DFT (PBEsol) run on asymmetric 27.8° grain boundary (2 -8 7)/(-10 4 1) (Σ13) in fcc Rh (remark: not checked against measurements) finished: grain boundary energy per unit area = 1.54 J/m2
r2SCAN meta-GGA run on Σ3 [1-10] (552)/(112) asymmetrical tilt grain boundary in bcc tungsten (remark: this method missed its lab check) finished: grain boundary energy per unit area = 2.444 J/m2, excess volume per unit interface area = 0.30 angstrom
r2SCAN meta-GGA run on Σ3 (110) twist grain boundary in fcc Cu (remark: this method missed its lab check; a lower structure may exist) finished: grain boundary energy per unit area = 0.793 J/m2, excess volume per unit interface area = 0.10 angstrom
DFT (PBEsol) run on Σ13 [001] STGB with a (320) boundary plane in FCC Ir (remark: the same calculation in r2SCAN missed its lab check) finished: grain boundary energy per unit area = 2.071 J/m2
DFT (PBEsol) run on the Σ27 (552)[1-10] symmetric tilt grain boundary in bcc Mo (remark: the same calculation in r2SCAN missed its lab check) finished: grain boundary energy per unit area = 2.162 J/m2
RPBE run on asymmetric 40.5° grain boundary (5 -14 3)/(-5 -13 6) (Σ23) in CsCl-type RuAl (remark: not checked against measurements) finished: grain boundary energy per unit area = 1.5 J/m2